crystal  system  method  remark  activation barrier relative to the adsorbed reactant [eV]
BHF* → BH* + F* on Mo(321)  -  rev-vdW-DF2  this method missed its lab check  0.33
reaction Ru(C6H6)(chd)* → Ru(chd)* + C6H6* on Ru(0001) precovered with 3.8 NH per nm²  1.59 nm² cell, chd: 1,3-cyclohexadiene  r2SCAN+rVV10//rev-vdW-DF2  the same calculation in rev-vdW-DF2 missed its lab check on clean surfaces' barriers; the path may rise further; only an estimate, as no saddle converged  1.02